Simulation summary

methylated a-SiO2 (SiOCH model) with 2.8 Si-CH3 and 1.4 OH per nm², reaction Mo(PhEt)2 → Mo(PhEt)* + PhEt (Mo(PhEt)2 = bis(ethylbenzene)molybdenum), supercell area 1.45 nm², p_gas = 10 Pa
functional: transition-state theory on r2SCAN+rVV10
remark: not checked against measurements; one patch of a glass that a learned potential made; the slab may have a lower form
Arrhenius activation energy of the gaseous product's desorption step, 250 °C: 0.63 eV
log10 of the product desorption prefactor in s⁻¹ (250 °C): 17.8
log10 of the rate coefficient for desorption of the gaseous product in s⁻¹ at 250 °C: 11.7

TiN(111), with a full layer of O in the places of the next N, and H on one O in three, reaction C5H13O3Si* + H2 → C5H14O3Si + H* at a full inhibitor layer of trimethoxy(propyl)silane (bound by Si(nPr)(OMe)3 + H* → SiC5H13O2* + CH4O; 1.8 per nm²), 1.62 nm² cell, gas at 10 Pa
functional: transition-state theory on r2SCAN+rVV10
remark: this method missed its lab check on layers' densities and losses
log10 of the rate coefficient for desorption of the gaseous product in s⁻¹ at 250 °C: 8.5
log10 of the reactive sticking coefficient at 250 °C: -26.4

a-HfO2 (6.7 OH/nm²), reaction O-H* + HfCpCl3 → O-HfCl3* + CpH (HfCpCl3 = trichloro(cyclopentadienyl)hafnium) at a full inhibitor layer of aniline (bound by aniline + OH* → C6H6N* + H2O; 4.2 per nm²), supercell area 1.19 nm², p_gas = 10 Pa
functional: transition-state theory on optB88-vdW//r2SCAN+rVV10
remark: not checked against measurements; a surface atom is drawn up, over an unknown barrier; from a constrained structure, not a true saddle; one patch of a glass that a learned potential made; the final products' energy is unknown; the inhibitors move aside, over an unknown barrier; with estimated vibrations
log10 of the net rate per site in s⁻¹ at 150 °C, for this reaction in the absence of competing ones: -36.0
log10 of the net rate per site in s⁻¹ at 250 °C, for this reaction in the absence of competing ones: -29.5
log10 of the net rate per site in s⁻¹ at 350 °C, for this reaction in the absence of competing ones: -25.1

clean (110) surface of tungsten, reaction MoO2Br2 → MoO2Br* + Br* at a full inhibitor layer of bis(dimethylamino)dimethylsilane (bound by SiMe2(NMe2)2 → SiC4H12N* + C2H6N*; 1.3 per nm²), less one molecule per cell,, supercell area of 1.48 nm²
functional: optB88-vdW//r2SCAN+rVV10
remark: not checked against measurements; an unconfirmed saddle; other bonds change too
TS energy relative to separated reactants: -4.31 eV
shift of the transition-state energy by the inhibitor, inhibited less uninhibited surface, each at its best site: 0.65 eV